Computed values

Task: estimate the AM05 result for Cu2 Ru1 Ti6 Zn3 [Cmmm] (remark: doubtful: it includes the strain energy of another functional's geometry).
Answer: mixing energy relative to Ti₂RuZn and Ti₂CuZn in the P4/mmm structure -12.36 meV atom⁻¹